InGaPAs in P3m1, on the lattice of InAlPAs; r2SCAN meta-GGA; mean distance to the closest neighbouring atom: 2.436 Å; average distance from the Ga site to its 4 nearest neighbors: 2.459 Å
Ba2MgCd3Ge4 in C222, +1% biaxial strain in the (001) plane, other dimensions held; r2SCAN meta-GGA; mean distance to the closest neighbouring atom: 2.881 Å; minimum first-shell coordination distance d_min of Mg: 2.784 Å; maximum first-shell bond length around magnesium: 2.784 Å
AlSbO4 in Cmmm, on the lattice of AlAsO4; r2SCAN meta-GGA; mean distance to the closest neighbouring atom: 1.833 Å; average distance from the Sb site to its 6 nearest neighbors: 1.910 Å
WTi2C3 in Cm, on the lattice of WMo2C3; r2SCAN meta-GGA; mean distance to the closest neighbouring atom: 2.153 Å; average distance from the Ti site to its 6 nearest neighbors: 2.209 Å